First-principles data

compound, space group, system, method, remark, result
zirconium titanium tantalum germanide (ZrTi3Ta2Ge4), #38, -, DFT (r2SCAN), -, polycrystalline shear wave velocity 3.281 km s⁻¹; elastic Debye temperature θD 424.8 K
lithium calcium lead chloride (Li2CaPbCl6), #146, "Na dopant on a Li site (Na_Li) (site 2 of 2), site fraction 1/8", BLYP, -, calculated max. energy gap near EF 4.122 eV; calculated HOMO-LUMO energy gap ΔEHL 4.122 eV
Ca3Ag2Zn2P4, P-3m1, "neutral Ag-on-P antisite (3-fold site), 33-atom cell, from the pure elements", hybrid DFT (HSE06), doubtful: it includes the strain energy of another functional's geometry, defect formation enthalpy ΔHf 3.57 eV
manganese copper sulfide (MnCu4S5), #82, -, MACE-MPA-0 (machine-learned potential), -, lowest ω_opt(Γ) (< 0 if imaginary) 75.65 cm-1
BaAu11Zn intermetallic, #12, -, hybrid DFT (HSE06), -, ΔHf -0.24 eV/atom
BeCu2Cl4, I-42m, -, DFT (PBEsol), -, calculated energy band gap 2.14 eV
Pb3SSe2, #2, "As dopant on a Se site (As_Se) (site 1 of 2), site fraction 1/8", DFT (r2SCAN), -, cell parameter a 4.289 Å; unit-cell parameter b 7.436 Å; c lattice constant 11.42 Å; average bond length at the dopant site (6 nearest neighbors) 2.973 Å; relative change in mean atomic volume -1.324 %
cesium potassium silver antimonide (CsKAgSb), #40, -, hybrid DFT (HSE06), -, calculated energy band gap 1.77 eV